{"formula": "Al₅Au₃Mg", "sg": "Imm2, no. 44", "case": "temperature: melting, phases: both", "xc": "ab initio molecular dynamics (PBEsol, at a learned potential's melting point)", "remark": "with its light atoms made heavier", "mean diffusion coefficient of the melt's atoms at the calculated melting point, by ab initio dynamics [10⁻⁵ cm²/s]": 0.8}